Computed values

crystal; space group; functional; ΔHf [eV per atom]; lab value
AlGe4; P-1; r2SCAN; 0.06; -
CoGaNbS4; P2_1/m; r2SCAN+rVV10; -0.89; -
V9Cr3Ni4; P4/mmm; r2SCAN; -0.03; -
Nb4P3N; P63/mmc; r2SCAN+rVV10; -1.11; -
MgHfMn2; Cm; r2SCAN; 0.00; -
Ti7Mn4Co4Ga; P-43m; r2SCAN; -0.26; -
NbCu4; Pmma; r2SCAN; 0.00; -
Sn2Sb2Te5; P-3m1; r2SCAN+rVV10; -0.19; -
orthorhombic cobalt diselenide; -; r2SCAN; -0.34; CoSe2 (Pa-3): formation enthalpy -92.5 kJ/mol (298.15 K, from cell measurements at 343 to 431 K, electrochemical cell)
Zr3In2B4; P-3m1; r2SCAN; -0.75; -
TiGeF8; R-3; r2SCAN; -3.05; -
Ni3SnO5; Pm; r2SCAN+U+rVV10; -1.45; -
K2Ba2GaGe2; Cmcm; r2SCAN; -0.44; -
Pd6GaSb2; P-62m; r2SCAN; -0.54; -
FeBSe3; Cc; r2SCAN+rVV10; -0.20; -
CuBeTiPN4; I-4; r2SCAN; -0.91; -